Simulation summary

Calculations on the beryllium mercury magnesium sulfide BeHgMgS3 [Imm2, no. 44] with DFT-HSE06 yield an energy at which optical absorption first reaches 10 per micrometre of 3.510 eV, a reflectance R at λ = 589 nm of 17.50 %, a refractive index n (λ = 589 nm) of 2.438, an absorption index k at 589 nm of 0.000, a refractive index n (λ = 193 nm) of 2.759 and an absorption index k at 193 nm of 0.727. Calculations on NbPt4Se8Te2 [P3m1, no. 156] (+2.4% (0001) biaxial strain) with r²SCAN+D3(BJ) yield a N(E) within ~0.4 eV of EF of 0.348 states/eV per atom, a ΔE vs. the undeformed cell of 11.59 meV per atom and an average of the two in-plane principal stresses (tension taken as positive) of 3.453 GPa. Calculations on the lead scandium bismuth oxide Pb2ScBiO6 [Fm-3m, no. 225] with TM (remark: doubtful) yield a mh* (harmonic average over directions) of 1.592 m₀. Calculations on the rubidium indium hydride Rb2InH5 [P4/mmm, no. 123] (in the K2InH5 lattice) with DFT (LDA) yield a calculated minimum direct energy gap of 1.315 eV.